Calculations on In1 Ir4 Mg1 Sc2 (space group P4/mmm, #123) with r2SCAN yield a mean Bader charge (Sc) of 1.64 e, a mean Bader charge (Mg) of 1.62 e, a mean Bader charge (Ir) of -1.41 e and a mean Bader charge (In) of 0.74 e.